uncovered monoclinic ZrO<sub>2</sub> (-111), top Zr atom (originally bonded to 6 O) carrying 1 Me2amd (the surface has 1 H on its O atoms; Me2amd = N,N'-dimethylacetamidinate), 1.33 nm² supercell
functional: r²SCAN+rVV10
Bader charge of the Zr atom: 2.70 e
total Bader charge of the ligands: -0.61 e
outward displacement of the Zr atom: 0.08 Å
length of the Zr atom's shortest bond to the surface: 2.11 Å
number of the Zr atom's remaining bonds to the surface: 6